Eu5Nb4O15 (europium niobium oxide) in P-3m1 by DFT (r2SCAN) => states at the Fermi level 0.42 per eV per atom
CrO(SO4) in Pnma by r²SCAN+U => states at the Fermi level 0.074 per eV per atom
La5As4Br in I4/m by r²SCAN+rVV10 => states at the Fermi level 0.35 per eV per atom
SrIrIn intermetallic in C2/m by DFT (r2SCAN) => states at the Fermi level 0.68 per eV per atom